crystal & symmetry & case & functional & remark & E − E$_{FM}$ (reference started ferromagnetic) [meV per Fe atom] \\
\hline
D03 Fe$_3$Ge & - & non-spin-polarized & DFT (LDA) & doubtful: it includes the strain energy of another functional's geometry & 279.2 \\
Cs$_2$FeF$_6$ & P-3m1 & (10-10)-layered antiferromagnetic order & DFT (LDA) & doubtful: it includes the strain energy of another functional's geometry & -128.6 \\
FeGaIn & Pmmm & non-spin-polarized & WC & doubtful: it includes the strain energy of another functional's geometry & 7.83 \\
ZrTa2Fe3 & P4/mmm & spins alternating (100) planes & r2SCAN+SOC & doubtful: it includes the strain energy of another functional's geometry & -5.13 \\
FeGe$_2$ & P4/mmm & (110)-layered antiferromagnetic order & WC & doubtful: it includes the strain energy of another functional's geometry & 1.69 \\
Pd$_3$Fe$_7$ & C2/m & non-spin-polarized & HSEsol & doubtful: it includes the strain energy of another functional's geometry & 2316 \\
Ta2WFe & P4/mmm & spins alternating (110) planes & r2SCAN-L & doubtful: it includes the strain energy of another functional's geometry & 111.0 \\
Cd$_3$Y$_4$Fe$_2$ & P2/m & non-spin-polarized & SCAN+rVV10 & doubtful: it includes the strain energy of another functional's geometry & 418.3 \\